Calculated properties

Q: What does RPBE on r²SCAN+rVV10 geometries give for one Hf atom on free-standing monolayer h-BN with a single B vacancy (remark: not checked against measurements; leaving the opening costs more)?
A: The barrier to pass through the sheet from where it lands is 2.06 eV.

Task: estimate the HSE06+rVV10 on r²SCAN+rVV10 geometries result for one Co atom on a free-standing octahedral (1T) HfSe₂ monolayer missing one Se atom from the upper face and a nearest Se atom from the lower face (remark: not checked against measurements; the empty opening is metastable; leaving the opening costs more).
Answer: barrier to pass through the sheet from where it lands 1.06 eV

Task: estimate the HSE06+rVV10 on r²SCAN+rVV10 geometries result for single Y adatom on a free-standing pristine 1T-PtS₂ monolayer (remark: not checked against measurements; a trap on the path costs more to leave).
Answer: barrier to pass through the sheet from where it lands 1.84 eV

Q: What does r²SCAN+rVV10 give for one Ta atom on free-standing pristine monolayer 1H-MoTe2 (remark: not checked against measurements; the top is a crossing of two electronic states; a trap on the path costs more to leave; assumes that the spin changes freely)?
A: The barrier to pass through the sheet from where it lands is 0.41 eV.

Q: What does RPBE on r²SCAN+rVV10 geometries give for single Cr atom on freestanding 1H-phase MoSe₂ monolayer with both Se atoms removed from each of two neighbouring columns (remark: not checked against measurements; assumes that the spin changes freely; leaving the opening costs more)?
A: The barrier to pass through the sheet from where it lands is 0.21 eV and the barrier to pass through the sheet from its deepest site is 0.32 eV.

Task: estimate the HSE06+rVV10 on r²SCAN+rVV10 geometries result for one Ti adatom on free-standing monolayer 1H-MoS₂ with one Mo replaced by Re (remark: not checked against measurements).
Answer: barrier to pass through the sheet from where it lands 1.25 eV

Q: What does r²SCAN+rVV10 give for lone tin adatom on suspended monolayer 1H-WSe₂ with one W and three of its coordinating Se atoms missing, cut from the upper surface (remark: not checked against measurements; assumes that the spin changes freely; leaving the opening costs more)?
A: The barrier to pass through the sheet from where it lands (from above) is 0.52 eV and the barrier to pass through the sheet from where it lands (from below) is 0.60 eV.

Task: estimate the rev-vdW-DF2 on r²SCAN+rVV10 geometries result for one Ag atom on free-standing monolayer h-BN with a divacancy (remark: not checked against measurements; leaving the opening costs more).
Answer: barrier to pass through the sheet from where it lands 0.16 eV

Task: estimate the r²SCAN+rVV10 result for one Hf atom on free-standing pristine monolayer 1T-HfSe2 (remark: not checked against measurements; assumes that the spin changes freely).
Answer: barrier to pass through the sheet from where it lands 1.68 eV

Q: What does rev-vdW-DF2 on r²SCAN+rVV10 geometries give for one Au atom on free-standing monolayer 1H-MoS2 with three empty S columns about one ring (remark: not checked against measurements; leaving the opening costs more)?
A: The barrier to pass through the sheet from where it lands is 1.63 eV.

Q: What does rev-vdW-DF2 on r²SCAN+rVV10 geometries give for Rh/1T-ZrS₂ monolayer with one upper-face S monovacancy (one Rh atom, no substrate) (remark: not checked against measurements)?
A: The barrier to pass through the sheet from where it lands (from above) is 1.01 eV and the barrier to pass through the sheet from where it lands (from below) is 1.73 eV.

Q: What does HSE06+rVV10 on r²SCAN+rVV10 geometries give for a single W atom on freestanding graphene containing a 21.8° tilt grain boundary composed of 5-7 rings (remark: not checked against measurements; assumes that the spin changes freely)?
A: The barrier to pass through the sheet from where it lands is 3.38 eV.

Task: estimate the rev-vdW-DF2 on r²SCAN+rVV10 geometries result for one Nb atom on free-standing pristine graphene (remark: not checked against measurements; assumes that the spin changes freely).
Answer: barrier to pass through the sheet from where it lands 6.21 eV

Q: What does RPBE on rev-vdW-DF2 geometries give for single titanium adatom on suspended monolayer NbS₂ (1H polytype) without defects (remark: not checked against measurements)?
A: The barrier to pass through the sheet from where it lands is 3.23 eV.

Task: estimate the HSE06+rVV10 on r²SCAN+rVV10 geometries result for single hafnium adatom on suspended monolayer MoSe₂ (1H polytype) without defects (remark: not checked against measurements; the top is a crossing of two electronic states; a lower path may be missing; a trap on the path costs more to leave; the highest hop lies on one face, not in the crossing; assumes that the spin changes freely).
Answer: barrier to pass through the sheet from where it lands 0.29 eV

Task: estimate the RPBE on r²SCAN+rVV10 geometries result for single Zr adatom on a free-standing pristine 1T-HfS₂ monolayer (remark: not checked against measurements).
Answer: barrier to pass through the sheet from where it lands 2.71 eV and barrier to pass through the sheet from its deepest site 2.80 eV